## gaseous W(CO)5(thf)⁺, doublet, cation of: pentacarbonyl(tetrahydrofuran)tungsten
ωB97X-D3(BJ) results
largest C–W–O bond angle: 180 degrees

## amorphous oxide with a metal composition of In:Ga:Zn = 1:2:1, Ga atom (with a share of the trapped electrons; neighbours O at 1.89, 1.93 and 1.98 Å; nearest metal In at 2.60 Å; 2.78 Å from the defect) at interstitial H (charge -1; as a hydroxyl; nearest metals Zn at 2.3 Å, Zn at 2.4 Å, Zn at 2.6 Å, Ga at 2.8 Å and Ga at 3.5 Å)
r2SCAN results
remark: a learned potential made the glass; metals trap two of the electrons, and in HSE06 such forms are almost never as stable as charge +1; includes a lasting rearrangement of the glass
additional s electron count in the atom's sphere compared with its defect-free value: 0.10

## the gas-phase abstraction Ru(chd)(CO)3 + Br → Ru(cyclo[CH2CHCHCHCHCH])(CO)3 + HBr, chd: 1,3-cyclohexadiene
ωB97M-V//ωB97X-D3(BJ) results
ratio of the Eckart tunneling-corrected to the uncorrected rate constant for the highest TS at 100 °C: 1
ratio of the Eckart tunneling-corrected to the uncorrected rate constant for the highest TS at 200 °C: 1
ratio of the Eckart tunneling-corrected to the uncorrected rate constant for the highest TS at 300 °C: 1
ratio of the Eckart tunneling-corrected to the uncorrected rate constant for the highest TS at 400 °C: 1

## polar orthorhombic (Pca21) Hf0.5Zr0.5O2 with Cr on 18.8% of the cation sites and compensating vacancies on 4.69% of the O sites, stress-free, one quasi-random Hf13Zr13Cr6O61 cell, lowest unconstrained path found for polarization reversal in 32 formula units
HSE06 on r2SCAN+rVV10 geometries results
remark: not checked against measurements; may not be the barrier out of the starting state; the saddle is unconfirmed
barrier height for polarization switching: 87.5 meV per formula unit

## substitutional Mg at the Ga dangling-bond site (three N neighbours) near the interface between Si3N4 and the polar faces of GaN, 0.6 Å into the GaN from interface 1, the Ga face, (0001), of GaN against Si3N4
TASK results
remark: one site in one model; a metastable level in HSE06; the same calculation in HSE06 missed its lab check
thermodynamic charge transition level ε(0/-1) referenced to the GaN valence band maximum: 3.10 eV

## β-trisilicon tetranitride, iridium incorporated on the silicon sublattice (IrSi), charge -2, spin 1/2, about C1 symmetry, nucleus: N with 2 Si at 1.64 Å and 1 Ir at 2.14 Å, 2.14 Å from the atom with the most spin
HSE06 results
remark: the ground state is unsure
isotropic hyperfine parameter A_iso of ¹⁴N: 32.5 MHz
dipolar hyperfine coupling T of ¹⁴N (A∥ = A_iso + 2T): 5.12 MHz
¹⁴N quadrupole coupling constant e²qQ/h: -1.53 MHz
nuclear quadrupole coupling asymmetry η: 0.39
net spin within the atom's Voronoi cell: 0.105 electrons
Ns↑ − Ns↓ in the atom's PAW sphere: 0.011 electrons

## gas-phase protolysis Nb((CH3)3CN)(N(CH3)2)3 + N2H4 → Nb((CH3)3CN)(N(CH3)2)2(NH2NH) + HN(CH3)2
ωB97M-V//ωB97X-D3(BJ) results
ratio of the Eckart tunneling-corrected to the uncorrected rate constant for the highest TS at 100 °C: 2
ratio of the Eckart tunneling-corrected to the uncorrected rate constant for the highest TS at 200 °C: 1.6
ratio of the Eckart tunneling-corrected to the uncorrected rate constant for the highest TS at 300 °C: 1.4
ratio of the Eckart tunneling-corrected to the uncorrected rate constant for the highest TS at 400 °C: 1.3

## low-cristobalite SiO2(101) with 4.9 F per nm², ligand transfer F* + Si(CH3)3(OCH3) → OCH3* + SiF(CH3)3, which hands OCH3 to a top Si atom (originally bonded to 3 O and 1 F), 1.63 nm² cell
ωB97M-V//r2SCAN+rVV10 results
remark: r2SCAN+rVV10 missed its lab check on barriers; a higher saddle may lie on the way
activation barrier relative to the adsorbed state: 1.10 eV
TS energy relative to separated reactants: 0.62 eV
reverse barrier from the adsorbed products: 1.25 eV
overall barrier height with desorption, max(Ej − Ei) for state j after state i: 1.10 eV

## layered hexagonal GaN co-doped with 12.5 cat% Mg and 12.5 cat% Sn, held flat, stress-free, one quasi-random Ga36Mg6Sn6N48 cell
r2SCAN+rVV10 results
crystal volume per cation-sublattice site: 23.10 Å3
lattice constant ratio (c/a): 1.381

## α-aluminum(III) oxide (R-3c), gallium-yttrium pair (GaAl–YAl), in its lowest form at each charge
r2SCAN results
remark: not checked against measurements
(0/2-) transition level above the valence band: 6.50 eV
pressure coefficient of the energy separation from the VBM up to the (0/-2) level: 43 meV/GPa
d[EC − ε(0/-2)]/dP: 7 meV/GPa

## gallium mononitride, platinum incorporated on the gallium sublattice (PtGa), charge +2, spin 1/2, about Cs symmetry, nucleus: Ga with 4 N at 1.93 to 2.02 Å, 3.27 Å from the atom with the most spin, mean of 2 alike
HSE06 results
⁶⁹Ga nuclear quadrupole coupling eQV_zz/h: 24.7 MHz
nuclear quadrupole coupling asymmetry η: 0.17
net spin within the atom's Voronoi cell: 0.004 electrons
Ns↑ − Ns↓ in the atom's PAW sphere: 0.001 electrons
p contribution to the site's PAW-sphere spin magnetisation: 0.004 electrons
d contribution to the site's PAW-sphere spin magnetisation: 0.001 electrons

## zirconium disilicide (Cmcm), hafnium diffusion by exchange with a vacancy, on Zr's site, paired with a vacancy of Zr, axes c < a < b, rich limits set by the pure elements or spontaneous vacancies, ignoring other compounds
optB86b-vdW on r2SCAN geometries results
remark: the same calculation in r2SCAN missed its lab check; diffusion in real samples may be far faster
activation energy of diffusion with equilibrium vacancies, Zr-rich: 8.67 eV
activation energy of diffusion with equilibrium vacancies, Si-rich: 6.66 eV